Simulation summary

triclinic Hf2Nb3V3S12 (P1)
functional: DFT-LDA
m_h* (harmonic average over directions): 4.277 m_e